First-principles data

## Zn2SnSiAs4 in I-42m
HSE06 hybrid DFT results
calculated minimum direct energy gap: 0.83 eV

## LiMnIr6 in Fm-3m
r2SCAN meta-GGA results
bulk modulus B: 272 GPa

## spinel ZnCo₂O₄(311) surface, ISPIN = 1
r2SCAN meta-GGA results
remark: may be polar
specific surface energy: 2.15 J/m2

## Sr₄TiTa₃O₁₂ in Cmmm, orthorhombic
r2SCAN meta-GGA results
width of the transparency window above the lowest plasmon: 2.92 eV
width of the hyperbolic energy window: 0.00 eV
metric chroma (C*): 74
CIE L*: 42
a*: 64
color coordinate b*: 36

## Zr4TiAlSi2N in C2/m
r2SCAN meta-GGA results
formation energy from the elements: -1.06 eV/atom

## CuTe₃ in Im3̄m, cubic
r2SCAN+rVV10 results
bulk modulus B: 62 GPa

## w-BAs, temperature: 300
Boltzmann equation in r2SCAN results
κ_l,avg at T = 300 K (r²SCAN): 1071.9 W/(m K)
lowest directional κ_L at 300 K (r2SCAN, phonon BTE): 885.46 W/(m K)
κ_L,max/κ_L,min at 300 K (r2SCAN, BTE): 1.32
⟨Γ/ω⟩ (phonon BTE, r2SCAN, 300 K): 0.03 %
wave-like tunneling fraction of the lattice thermal conductivity at 300 K from the Boltzmann transport equation with r2SCAN: 0.00 %
expt.: BAs (zincblende, F-43m): thermal conductivity 1160 W/(m K) (single crystal, 298 K, natural boron, highest of many spots, time-domain thermoreflectance)

## PbSbSeSF in C2/m, monoclinic
HSE06+D3 results
cell volume per atom: 22.9 Å3/atom